crystal, symmetry, theory, E_form [eV/atom]
Ca₂RhAg, No. 225, DFT-r2SCAN, -0.30